Computed values

- In₂PbF₄ (I4/mmm, tetragonal), two-dimensional crystal, 1-layer-thick film: HISS+SOC ionization potential (IP) 5.9 eV
- zinc peroxide (ZnO₂) (Pa-3, cubic), (001) slab, 4.9 Å slab: DFT-r2SCAN ionization potential (IP) 5.6 eV
- (11-20) Cd₂Zn₂S₃Te surface (R3m, rhombohedral), 8.1 Å slab: DFT-PBEsol ionization potential (IP) 5.6 eV
- In5AsSb4 (Cm), (010) surface, 4.6 Å film: DFT-r2SCAN ionization potential (IP) 5.1 eV
- (11-20) NaFeO₆I surface (P312, trigonal), 5.0 Å slab: DFT-HSE06 ionization potential (IP) 8.1 eV
- Cs2SeCl6 (Fm-3m), (110) surface, 10.9 Å film: optB88-vdW ionization potential (IP) 6.6 eV
- (11-20) HNiOCl surface (P6₃mc, hexagonal), 5.0 Å slab: DFT-PBEsol ionization potential (IP) 5.9 eV
- (100) CdNiF₄ surface (Cmmm, orthorhombic), 10.4 Å slab: N12-SX ionization potential (IP) 9.1 eV
- (001) MgTl₂Cl₄ surface (C2/m, monoclinic), 15.1 Å slab: DFT-PBEsol ionization potential (IP) 6.1 eV
- (11-20) CsNaCd₂Sb₂ surface (P-3m1, trigonal), 9.7 Å slab: r2SCAN+D3(BJ)-ATM ionization potential (IP) 3.6 eV
- KAuCl4 (P21/c), (001) surface, 6.0 Å film: HSE03 ionization potential (IP) 7.5 eV
- Rb₂K₂BeAs₂, (11-20)-oriented film, ≈8-Å-thick layer with the outermost Be substituted by Fe, indices in the ordered crystal's lattice basis: DFT-HSE06 ionization potential (IP) 2.9 eV
- indium(III) sulfide (In₂S₃) (R-3c, rhombohedral), (10-10) slab, 5.7 Å slab: r2SCAN+D4 ionization potential (IP) 6.8 eV
- In₂TeSe (P-3m1, trigonal), two-dimensional crystal, 1-layer-thick film: r2SCAN+rVV10 (remark: doubtful) ionization potential (IP) 5.7 eV
- (11-20) InGaNAs surface (P3m1, trigonal), 3.8 Å slab: DFT-r2SCAN ionization potential (IP) 5.5 eV
- (11-20) LiSn₃BiTe₅ surface (R3m, rhombohedral), 4.4 Å slab: DFT-r2SCAN ionization potential (IP) 4.9 eV
- cadmium stannate (Cd₂SnO₄) (C2/m, monoclinic), (100) slab, 10.0 Å slab: mBEEF ionization potential (IP) 6.2 eV
- SnGeS3 (P21/c), sheet, 1 layer: rev-vdW-DF2 ionization potential (IP) 5.8 eV
- titanium disulfide (TiS₂) (R3m, rhombohedral), two-dimensional crystal, 5-layer: HSE06+D3(BJ) (remark: doubtful: this k-mesh is coarse for a metal) ionization potential (IP) 6.4 eV
- AgBS₂, (100)-oriented film, ≈13-Å-thick layer with the outermost S substituted by O, indices in the ordered crystal's lattice basis: DFT-r2SCAN ionization potential (IP) 5.8 eV
- paratellurite (tellurium dioxide), (101) slab, 4.1 Å slab: DFT-PBEsol ionization potential (IP) 5.8 eV
- (001) MgRuO₄ surface (P2/c, monoclinic), 5.0 Å slab: HSE03 ionization potential (IP) 6.7 eV
- Sb₂AsS₂ (C2/m, monoclinic), two-dimensional crystal, 2-layer: SCAN+rVV10 ionization potential (IP) 4.6 eV
- (100) β-NaFeO2-type magnesium tin nitride surface, 8.9 Å slab: DFT-PBEsol ionization potential (IP) 4.8 eV
- (100) Cs₂GeF₂Cl₄ surface (I4/mmm, tetragonal), 14.0 Å slab: HSEsol+SOC ionization potential (IP) 7.7 eV
- BeCd2ZnS4 (R3m), (11-20) surface, 3.8 Å film: DFT-HSE06 ionization potential (IP) 6.9 eV
- barium metavanadate (BaV₂O₆) (C2/m, monoclinic), (010) slab, 7.5 Å slab: HISS ionization potential (IP) 8.5 eV
- (100) SnGe₄Si surface (I-4m2, tetragonal), H-terminated 8.2 Å slab: WC ionization potential (IP) 4.2 eV
- TaMoReS₆ (Cm, monoclinic), two-dimensional crystal, 2-layer: r2SCAN+D3(BJ) (remark: doubtful) ionization potential (IP) 5.4 eV
- (0001) hexagonal LaH₃O₃ surface (P6₃/m, hexagonal), 5.7 Å slab: DFT-PBEsol ionization potential (IP) 5.7 eV
- CuHgSI (Pna21), (010) surface, 4.2 Å film: DFT-r2SCAN ionization potential (IP) 5.6 eV
- (010) Ga₆P₅Sb surface (Cm, monoclinic), 11.7 Å slab: r2SCAN+rVV10 ionization potential (IP) 5.0 eV